First-principles data

r²SCAN+rVV10 gives the band of the antisymmetric deformation of CH3 bonded to N (4 modes per cell) at the reacting site after the step Ge-H* + SiMe3(NMe2) → Ge-NMe2* + SiHMe3 on H-passivated Ge(100)-2×1 surface made up of H–Ge–Ge–H dimers (cell covering 1.3 square nanometres) (remark: the product may have lower forms) a lowest harmonic frequency in the band of 1456 cm⁻¹ and a ν̃_harm of the band's highest-wavenumber component of 1496 cm⁻¹.
r²SCAN+rVV10 predicts that the band of the antisymmetric C-H stretch of CH3 bonded to N (the 2nd highest in wavenumber of 3 such; 4 modes per cell) at the reacting site after the step O-H* + Hf(NEtMe)4 → O-Hf(NEtMe)3* + HNEtMe on α-cristobalite SiO2(101) with 4.9 single silanols per nm² (1.6 nm² cell) (remark: such values missed their lab check in r2SCAN+rVV10; the product may have lower forms) has a lowest harmonic frequency in the band of 2981 cm⁻¹ and a ν̃_harm of the band's highest-wavenumber component of 3070 cm⁻¹.
r²SCAN+rVV10 predicts that the band of the rock of CH3 bonded to C (mixed with the rock of CH3 bonded to N; C-C stretch of CH3 bonded to C; the highest in wavenumber of 3 such; 4 modes per cell) at the reacting site after the step O-H* + Hf(NEtMe)4 → O-Hf(NEtMe)3* + HNEtMe on Si(100)-(2×1) with 0.5 ML OH and 0.5 ML H (one of each on every dimer, OH all on one side of the row) (cell covering 1.2 square nanometres) (remark: the product may have lower forms) has a lowest harmonic frequency in the band of 1075 cm⁻¹, a ν̃_harm of the band's highest-wavenumber component of 1106 cm⁻¹, a harmonic IR band position for out-of-plane polarization of 1094 cm⁻¹ and a harmonic IR band position for light polarized parallel to the surface of 1087 cm⁻¹.
r²SCAN+rVV10 predicts that the band of the wag of OH2 bonded to Hf (mixed with the rock of OH2 bonded to Hf; the higher in wavenumber of 2 such; 3 modes per cell) on hydroxylated (-111) facet of monoclinic HfO2 holding 2.3 H2O molecules per nm² alongside 2.3 terminal and 2.3 bridging OH groups per nm² (cell covering 1.3 square nanometres) (remark: such values missed their lab check in r2SCAN+rVV10) has a lowest harmonic frequency in the band of 1073 cm⁻¹ and a ν̃_harm of the band's highest-wavenumber component of 1078 cm⁻¹.
r²SCAN+rVV10 gives the band of the scissor of NH2 bonded to Si (2 modes per cell) at the reacting site before the step N-H* + SiH3(NiPr2) → N-SiH3* + HNiPr2 on β-Si3N4(0001) surface terminated with 6.0 NH2 and 6.0 NH per nm² (cell covering 1.5 square nanometres) (remark: such values missed their lab check in r2SCAN+rVV10) a lowest harmonic frequency in the band of 1523 cm⁻¹, a ν̃_harm of the band's highest-wavenumber component of 1531 cm⁻¹, a harmonic IR band position for out-of-plane polarization of 1531 cm⁻¹ and a harmonic IR band position for light polarized parallel to the surface of 1525 cm⁻¹.
r²SCAN+rVV10 gives the band of the symmetric C-H stretch of CH3 bonded to Si (3 modes per cell) at the reacting site after the step O-H* + SiMe3Cl → O-SiMe3* + HCl on hydroxylated α-Al2O3(0001) slab bearing 15.3 bridging OH per square nanometer of surface (cell covering 1.4 square nanometres) (remark: such values missed their lab check in r2SCAN+rVV10; the product may have lower forms) a lowest harmonic frequency in the band of 2994 cm⁻¹, a ν̃_harm of the band's highest-wavenumber component of 3011 cm⁻¹, a harmonic IR band position for out-of-plane polarization of 3010 cm⁻¹ and a harmonic IR band position for light polarized parallel to the surface of 3000 cm⁻¹.
r²SCAN+rVV10 gives the band of the rock of NH2 bonded to Al (mixed with the wag of NH2 bonded to Al; the lower in wavenumber of 2 such; 4 modes per cell) at the reacting site after the step N-H* + HfCl4 → N-HfCl3* + HCl on NH2/H-terminated AlN(10-10) (one NH2 on each surface Al, one H on each surface N) (cell covering 0.9 square nanometres) (remark: noisy force constants; the product may have lower forms; less sure, as it couples to atoms that were held) a lowest harmonic frequency in the band of 659 cm⁻¹ and a ν̃_harm of the band's highest-wavenumber component of 706 cm⁻¹.
r²SCAN+rVV10 predicts that the band of the rock of NH3 bonded to Ga (mixed with the wag of NH2 bonded to Ga; the higher in wavenumber of 2 such; 3 modes per cell) on (0001) surface of GaN with three quarters of the outermost gallium atoms bonded to NH2 and the remainder to NH3 (cell covering 1.0 square nanometres) (remark: the slab has an unscreened polarization field) has a lowest harmonic frequency in the band of 933 cm⁻¹ and a ν̃_harm of the band's highest-wavenumber component of 943 cm⁻¹.
r²SCAN+rVV10 gives the band of the rock of SiH3 bonded to Si (mixed with the motion of the slab's own bonds; 2 modes per cell) at the reacting site after the step SiH4(g) → SiH3* + H* (at the two atoms of one dimer (bare Si and bare Si)) on clean Si0.25Ge0.75(001)-2×1 (cell covering 2.5 square nanometres) (remark: the product may have lower forms) a lowest harmonic frequency in the band of 516 cm⁻¹ and a ν̃_harm of the band's highest-wavenumber component of 524 cm⁻¹.